DFT results

Formula  Space group  Theory  Distance to the convex hull [meV per atom]  Crystal density [g/cc]  E_form (SOC) [eV atom⁻¹]
FrGdTe4  P4/nbm  r2SCAN+rVV10  0.0  6.50  -1.098